[r2SCAN] Li₁₀ZnP₄S₁₆ (P1): Zn 3d electron count per atom (filled states) = 10, occupied Zn 3d band center relative to the valence band maximum = -6.15 eV, P 3p electron count per atom (filled states) = 2.8, S 3p electron count per atom (filled states) = 4.8, occupied S 3p band center relative to the valence band maximum = -1.98 eV
[r2SCAN] GaAl₂CrS₆ (C2/c): electron DOS effective mass = 2.4 m_0, conduction-band effective DOS at 300 K = 9.5e+19 cm^-3, energy offset of the next same-spin conduction band = 0.08 eV, energy separation to the opposite-spin conduction band minimum = 0.03 eV, hole effective mass = 1.6 m_0, m*_DOS,h = 1.7 m_0
[r2SCAN shifted to the HSE06 gap] Cu2CdSiSe4 (I-42m): n(0) = 2.74, high-frequency dielectric constant = 7.51, refractive index at a wavelength of 589 nm = 3.00, Δn(λ → ∞) = 0.048, Δn(589 nm) = 0.076, photon energy at which the direct absorption coefficient reaches 1 μm⁻¹ = 1.55 eV
[r2SCAN] Au₄ZnIn (P2₁/m): mean Bader atomic volume of gold = 20.0 Å3, mean Bader atomic volume of zinc = 11.8 Å3, mean Bader atomic volume of indium = 16.1 Å3
[r2SCAN] NbPdCu (I4mm): Nb 4d electron count per atom (filled states) = 4.3, occupied Nb 4d band center relative to the Fermi level = -2.31 eV, Pd 4d electron count per atom (filled states) = 9.3, occupied Pd 4d band center relative to the Fermi level = -3.38 eV, Cu 3d electron count per atom (filled states) = 9.7, occupied Cu 3d band center relative to the Fermi level = -3.12 eV
[r2SCAN+rVV10] C₆H₁₀FNO₄ (P-1): E above hull = 204 meV per atom, E_coh = 4.53 eV atom⁻¹, theoretical density = 1.58 g cm⁻³
[r2SCAN] SrPd(PO4)2 (P-3): in-plane (ab) hole effective mass = 4.0 m_0, c-axis hole effective mass = 2.6 m_0
[r2SCAN+rVV10] CsKTiSeS₂ (C2/m): principal EFG component V_zz at the Se site = 4.37 ×10²¹ V/m², η_Q(Se) = 0.62
[r2SCAN] TlPO₄ (Cmcm): modulus of rigidity (G) = 36.5 GPa, E = 94.1 GPa, Poisson's ratio ν = 0.29, theoretical density = 6.31 g cm⁻³, bulk modulus (K) = 69.6 GPa, universal anisotropy index A^U = 0.49
[r2SCAN] apatite-type Pb₅(PO₄)₃I: O 2p electron count per atom (filled states) = 5.0, occupied O 2p band center relative to the valence band maximum = -3.72 eV, I 5p electron count per atom (filled states) = 5.2, occupied I 5p band center relative to the valence band maximum = -1.67 eV
[r2SCAN] Ca₂IrPt₃Al₄ (P-4m2): volume per atom = 18.4 Å^3/atom
[HSE06] Fr2KErCl6 (Fm-3m) (remark: 4f levels left out): computed E_g^dir = 6.42 eV, computed SOC-corrected band gap = 6.39 eV, computed lowest direct bandgap including spin-orbit interaction = 6.39 eV
[r2SCAN shifted to the HSE06 gap] YSiBO₅ (P3₁21): photon energy at which the direct absorption coefficient reaches 1 μm⁻¹ = 6.83 eV, computed onset energy in excess of the band gap E_g = 0.09 eV, photon energy at which the direct absorption coefficient reaches 10 μm⁻¹ = 7.96 eV, α at 589 nm (direct transitions only) = 0.00 per μm, theoretical maximum power conversion efficiency of a 0.5 μm thick solar cell from direct absorption = 0.0 %
[r2SCAN] Co₅Al₆ (Immm): modulus of rigidity (G) = 112 GPa, E = 269 GPa, Poisson's ratio ν = 0.21, theoretical density = 5.65 g cm⁻³, bulk modulus (K) = 152 GPa, universal anisotropy index A^U = 0.11
[r2SCAN] SrPd₂AsH (Cmcm): plasma frequency = 3.56 eV, v_F,rms = 5.46 ×10⁵ m/s, electrical resistivity times electron MFP = 22.2 ×10⁻¹⁶ Ω m², plasma frequency along the direction where it is lowest = 2.69 eV, Drude plasma energy (maximum over directions) = 4.03 eV, best-axis ρλ = 18.3 ×10⁻¹⁶ Ω m²
[r2SCAN+rVV10] C₂₀H₁₀F₈O₄ (P-1): nearest-neighbour bond length d(C–H) = 1.08 Å, nearest-neighbour bond length d(C–O) = 1.22 Å, nearest-neighbour bond length d(C–F) = 1.34 Å, d_NN(C–C) = 1.35 Å